Calculated properties

AlNi2Sc6 (Immm, #71) was studied in r2SCAN meta-GGA, where its ρ(300 K) equals 237.6 micro-ohm cm. ScBiTe3 (R3m, #160) was studied in r²SCAN+rVV10, where its ΔHf equals -0.83 eV per atom. Within strained cells' levels (r²SCAN, without spin-orbit coupling), AlSrSiN3 (P21, #4) is found to have a hole deformation potential Ξh of 2.4 eV. Within r²SCAN+rVV10, Pd3Te4 (P-3m1) is found to have a ΔHf of -0.35 eV per atom.